DFT results

Formula  System  Theory  Remark  Isotropic ¹⁷⁷Hf hyperfine coupling a [MHz]  Axial ¹⁷⁷Hf hyperfine coupling b (A∥ = a + 2b) [MHz]
monoclinic hafnium oxide  calcium–niobium complex (CaHf–NbHf), charge 0, spin 1/2, about C1 symmetry, nucleus: Hf with 7 O at 2.04 to 2.25 Å, 3.79 Å from the atom with the most spin  r2SCAN on HSE06 geometries  this charge is never the stable one; the isotropic part lacks core polarization  -4.24  0.04